LAK gives ordered Hf₀.₅Zr₀.₅O₂ (No. 166) (remark: doubtful: it includes the strain energy of another functional's geometry) an enthalpy of formation of -3.81 eV per atom.
PET-OMAD-S (machine-learned potential) predicts that BiGaPSb (Pmm2) has an enthalpy of formation of 0.08 eV per atom.
r2SCAN predicts that ordered SrHf₀.₅Zr₀.₅O₃ (No. 225) (remark: doubtful: it includes the strain energy of another functional's geometry) has an enthalpy of formation of -3.66 eV per atom.
r2SCAN+SOC predicts that ThPb (Pm-3m) (remark: doubtful: it includes the strain energy of another functional's geometry) has an enthalpy of formation of -0.31 eV per atom.
PBEsol gives InB₂N₂Sb (No. 8) an enthalpy of formation of -0.37 eV per atom.
PBE gives HfMgAs₂ (No. 122) an enthalpy of formation of -0.50 eV per atom.
rev-vdW-DF2 gives Sn₂Sb₂O₅ (No. 164) an enthalpy of formation of -1.04 eV per atom.
vdW-DF-cx predicts that ordered Hf₀.₄Zr₀.₂Ti₀.₄N (No. 44) has an enthalpy of formation of -2.16 eV per atom.
PBE gives InAu₂Sb (No. 11) an enthalpy of formation of -0.12 eV per atom.
rev-vdW-DF2 gives SnMn (No. 198) an enthalpy of formation of 0.15 eV per atom.
PBE+D3 gives ordered AlSe₀.₅S₀.₅ (No. 187) an enthalpy of formation of -0.82 eV per atom.
SevenNet-l3i5 (machine-learned potential) predicts that NiCo₂RuSi₈ (No. 123) has an enthalpy of formation of -0.44 eV per atom.
r2SCAN predicts that Fe₂BiScO₆ (No. 146) (spins ferromagnetic) (remark: doubtful: it includes the strain energy of another functional's geometry) has an enthalpy of formation of -1.96 eV per atom.
PBEsol gives SnZr₂C MAX phase an enthalpy of formation of -0.89 eV per atom.
r2SCAN predicts that Ta₂Hf₄CN₅ (No. 164) has an enthalpy of formation of -1.56 eV per atom.
SCAN predicts that Zn₂SnMgO₄ (No. 12) (remark: doubtful: it includes the strain energy of another functional's geometry) has an enthalpy of formation of -1.65 eV per atom.